Q: What does BLYP give for a (001)-oriented film of Ta₄Au (≈11-Å-thick layer, film plane {110} in the underlying cubic frame)?
A: The average DOS within approximately ±0.2 eV of the Fermi level is 0.842 states/eV per atom.

Task: estimate the r2SCAN result for In₂AlGaSe₆ in P1.
Answer: B0 30 GPa

Q: What does HISS give for the (100) surface of In4AlSb5 in I-4m2 (9.1 Å film)?
A: The ionization potential is 5.18 eV.

Task: estimate the PBEsol result for CaMg₂Al₂N₄ in Cm.
Answer: enthalpy of formation -1.15 eV per atom

Task: estimate the PET-OMat-S (machine-learned potential) result for GeSi₅ (001) in P2/c (film thickness: 12.3 Å, termination: H) (remark: doubtful: the cells may differ in a second way, such as a distortion that only some of them made, so their differences needn't come from the stated change).
Answer: E_surf with the bulk solid and H₂ molecules as reference states 0.257 J m-2

Q: What does HISS give for RbTlI₂ (112̄0) in R3m (9.8 Å thick film)?
A: The ionization potential is 5.91 eV.

Q: What does N12 give for a neutral vacant Cl site in CsRbHOCl in Cm (30 atoms/cell) (remark: doubtful)?
A: The M_tot per cell is 0.082 μ_B and the highest spin magnetic moment among all atomic sites is 0.002 μ_B.

Task: estimate the MEAM (force field) result for Fe₇Co in I4/mmm (remark: without LO-TO splitting).
Answer: highest-frequency Γ mode without LO–TO splitting 293 cm⁻¹